We ran rev-vdW-DF2 on OH adsorbed on Rh(111) precovered with 9.9 CO per nm² (1.01 nm² cell) and found that its shortest interfacial O–Rh bond, adsorbate O to surface Rh is 2.14 Å and its O-H bond length of the adsorbed species is 0.98 Å.